{"formula": "SrGa2O4", "sg": "Pnma", "case": "(101) surface", "xc": "DFT (r2SCAN)", "surface energy σ [J/m²]": 1.19}
{"formula": "NiMgTe2", "sg": "P-3m1", "xc": "DFT (r2SCAN)", "magnetization M [μB per atom]": 0.00}
{"formula": "Cd2MgO3", "sg": "Cmc21", "xc": "hybrid DFT (HSE06)", "computed VBM–CBM gap [eV]": 2.26}
{"formula": "HgGaSbTe", "sg": "Pmn21", "case": "(010) surface", "xc": "r²SCAN+rVV10", "ionization potential (IP) [eV]": 4.71}